1. Cs2Hf6O13 (C2/m): DFT (r2SCAN) net magnetic moment 0.00 μB/atom
2. Na4Ca2O (P-3m1): DFT (r2SCAN) (remark: the magnetic order is undecided) net magnetic moment 0.12 μB/atom
3. (110) PrRu4B4 surface (P4_2/n): DFT (r2SCAN) surface energy 2.21 J/m2
4. K3C4S (P3m1): r²SCAN+rVV10 volume 24.3 Å³/atom
5. TiWIr2Pt2Zn2 (P-4m2): DFT (r2SCAN) shear modulus 93 GPa, Young's modulus 247 GPa
6. LiScSn (F-43m): hybrid DFT (HSE06) calculated least direct gap 1.38 eV, calculated band gap with spin-orbit coupling 1.01 eV, density 3.76 g/cm³, energy above competing phases 212 meV/atom
7. (10-17) Li2Cu5S5 surface (R3m): DFT (r2SCAN) surface energy 0.40 J/m2
8. Cu3In2GaO6 (C2/m): r²SCAN+U shear modulus 46 GPa, Young's modulus 124 GPa
9. Hf2ReB2 (P4/mbm): DFT (PBEsol) volume 12.7 Å³/atom
10. ZnAl4ON4 (P6_3mc): DFT (r2SCAN) net magnetic moment 0.00 μB/atom
11. Sn3Ta4O13 (R3): G0W0 with spin-orbit coupling calculated band gap 4.00 eV
12. scrutinyite (lead dioxide): hybrid DFT (HSE06) calculated least direct gap 0.29 eV, density 9.81 g/cm³, energy above competing phases 14 meV/atom; vs observed: density = 9.8 g/cm³ (α (columbite), X-ray)
13. LaPd2B2C (I4/mmm): DFT (r2SCAN) density 7.93 g/cm³, cohesive energy 5.93 eV/atom, states at Fermi level 0.321 per eV per atom
14. Sn3As2 (R-3m): G0W0 from r²SCAN lifetime of electrons at 2 eV by G0W0 11.7 fs, inelastic mean free path of electrons at 2 eV by G0W0 16.6 nm, inelastic mean free path of electrons at 5 eV by G0W0 2.7 nm, lifetime of holes at 2 eV by G0W0 11.2 fs, inelastic mean free path of holes at 2 eV by G0W0 9.4 nm
15. ScHf2N3 (P-3m1): DFT (r2SCAN) density 10.68 g/cm³, energy above competing phases 11 meV/atom, cohesive energy 7.22 eV/atom, states at Fermi level 0.24 per eV per atom
16. CeMnO3 (Pnma): DFT (r2SCAN) density 6.66 g/cm³, energy above competing phases 19 meV/atom, cohesive energy 6.12 eV/atom, states at Fermi level 0.77 per eV per atom